Simulation summary

Within r²SCAN on HSE06 geometries, the complex formed by Zn at a substitutional site and Cr at an interstitial site (Zn_Si–Cr_i) in silicon (charge 0, spin 2, about Cs symmetry, nucleus: Zn with 4 Si at 2.28 to 2.53 Å and 1 Cr at 2.45 Å, part of the defect, 2.45 Å from the atom with the most spin) (remark: the isotropic part lacks core polarization) is found to have a ⁶⁷Zn isotropic hyperfine interaction A_iso of -0.44 MHz and a Zn-67 anisotropic HFCC A_dip (A∥ = A_iso + 2A_dip) of -1.39 MHz. Within PBEsol on HSE06 geometries, the complex formed by a substitutional Ag impurity at the Zn site and a substitutional F impurity at the O site (AgZn–FO) in zinc oxide (charge +1, spin 1/2, about Cs symmetry, nucleus: Zn with 4 O at 1.96 to 1.99 Å, 3.25 Å from the atom with the most spin, mean of 2 alike) (remark: the isotropic part lacks core polarization) is found to have a ⁶⁷Zn isotropic hyperfine interaction A_iso of -3.58 MHz and a Zn-67 anisotropic HFCC A_dip (A∥ = A_iso + 2A_dip) of -0.76 MHz. Within PBEsol on HSE06 geometries, the complex formed by a substitutional Zn impurity at the Al site and a substitutional Zn impurity at the Al site (ZnAl–ZnAl) in sapphire (alumina) (charge -1, spin 1/2, about C1 symmetry, nucleus: Zn with 6 O at 1.93 to 2.16 Å, part of the defect, 1.96 Å from the atom with the most spin) (remark: HSE06, which gave the structure, may spread the hole too far; the isotropic part lacks core polarization) is found to have a ⁶⁷Zn isotropic hyperfine interaction A_iso of -16.5 MHz and a Zn-67 anisotropic HFCC A_dip (A∥ = A_iso + 2A_dip) of 9.06 MHz. The complex formed by a substitutional Ca impurity at the Al site and a substitutional Zn impurity at the Al site (CaAl–ZnAl) in aluminum nitride (charge -1, spin 1/2, about Cs symmetry, nucleus: Zn with 4 N at 1.99 to 2.03 Å, part of the defect, 2.03 Å from the atom with the most spin) was studied in DD-PBE0 on HSE06 geometries (remark: the isotropic part lacks core polarization), where its ⁶⁷Zn isotropic hyperfine interaction A_iso equals -20.6 MHz and its Zn-67 anisotropic HFCC A_dip (A∥ = A_iso + 2A_dip) equals 2.83 MHz. The complex formed by a substitutional Nb impurity at the Sn site and a substitutional Zn impurity at the Sn site (NbSn–ZnSn) in cassiterite (tin dioxide) (charge +1, spin 1, about C1 symmetry, nucleus: Zn with 4 O at 1.93 to 2.22 Å, part of the defect, 2.32 Å from the atom with the most spin) was studied in DD-PBE0 on HSE06 geometries (remark: the isotropic part lacks core polarization), where its ⁶⁷Zn isotropic hyperfine interaction A_iso equals -6.86 MHz and its Zn-67 anisotropic HFCC A_dip (A∥ = A_iso + 2A_dip) equals 0.36 MHz. Re on Ga's site in InGaZnO4 (P2/m) (Ga and Zn ordered in rows, charge +2, spin 1, about Cs symmetry, nucleus: Zn with 4 O at 1.93 to 2.07 Å, 3.29 Å from the atom with the most spin, mean of 2 alike) was studied in r²SCAN on HSE06 geometries (remark: the isotropic part lacks core polarization), where its ⁶⁷Zn isotropic hyperfine interaction A_iso equals 6.90 MHz and its Zn-67 anisotropic HFCC A_dip (A∥ = A_iso + 2A_dip) equals 0.25 MHz. The complex formed by a substitutional Si impurity at the In site and a substitutional Zn impurity at the In site (SiIn–ZnIn) in bixbyite indium oxide (Ia-3) (charge +1, spin 1/2, on the In site with 6 O at a mean 2.19 Å and the In site with 6 O at a mean 2.19 Å, about C1 symmetry, nucleus: Zn with 5 O at 2.03 to 2.21 Å, part of the defect, 4.54 Å from the atom with the most spin) was studied in HSE06 (remark: a lower, rearranged state exists; the isotropic part lacks core polarization), where its ⁶⁷Zn isotropic hyperfine interaction A_iso equals -0.67 MHz and its Zn-67 anisotropic HFCC A_dip (A∥ = A_iso + 2A_dip) equals 0.11 MHz. Zn at a substitutional site (ZnC) in carbon (Fd-3m) (charge +1, spin 3/2, about Td symmetry, nucleus: Zn with 4 C at 1.82 Å, part of the defect, 1.82 Å from the atom with the most spin) was studied in PBEsol on HSE06 geometries (remark: the isotropic part lacks core polarization), where its ⁶⁷Zn isotropic hyperfine interaction A_iso equals -19.2 MHz and its Zn-67 anisotropic HFCC A_dip (A∥ = A_iso + 2A_dip) equals 0.00 MHz. Within r²SCAN on HSE06 geometries, the complex formed by a substitutional Mn impurity at the Ga site and a substitutional Zn impurity at the Ga site (MnGa–ZnGa) in gallium nitride (charge 0, spin 3/2, about Cs symmetry, nucleus: Zn with 4 N at 2.00 to 2.13 Å, part of the defect, 3.2 Å from the atom with the most spin) (remark: the isotropic part lacks core polarization) is found to have a ⁶⁷Zn isotropic hyperfine interaction A_iso of 3.73 MHz and a Zn-67 anisotropic HFCC A_dip (A∥ = A_iso + 2A_dip) of -0.05 MHz. Within HSE06, the complex formed by a substitutional Ti impurity at the Ga site and a substitutional Zn impurity at the Ga site (TiGa–ZnGa) in β-gallium oxide (charge +1, spin 1/2, on the Ga site with 4 O at a mean 1.84 Å and the Ga site with 6 O at a mean 2.00 Å, about C1 symmetry, nucleus: Zn with 4 O at 1.90 to 1.99 Å, part of the defect, 1.99 Å from the atom with the most spin) (remark: the isotropic part lacks core polarization) is found to have a ⁶⁷Zn isotropic hyperfine interaction A_iso of -10.5 MHz and a Zn-67 anisotropic HFCC A_dip (A∥ = A_iso + 2A_dip) of -1.16 MHz. The complex formed by a substitutional Zn impurity at the Ga site and a vacancy on the P sublattice (ZnGa–VP) in gallium phosphide (charge +1, spin 1/2, about C3v symmetry, nucleus: Zn with 3 P at 2.30 Å, part of the defect, 4.32 Å from the atom with the most spin) was studied in HSE06 (remark: this charge is never the stable one; the isotropic part lacks core polarization), where its ⁶⁷Zn isotropic hyperfine interaction A_iso equals 1.90 MHz and its Zn-67 anisotropic HFCC A_dip (A∥ = A_iso + 2A_dip) equals 1.08 MHz.